Simulation summary

With a fit to the RPA's screening (on r2SCAN's bands), we obtain for Na₂Y₂(PO₄)₂(SO₄) (Cc, #9) an inverse screening length of 1.33 Å⁻¹.
Calculations on chalcopyrite AgGaSe2 (I-42d) with hybrid DFT (HSE06) yield a formation energy E_f of the most favorable swap defect between two different elements of 1.57 eV.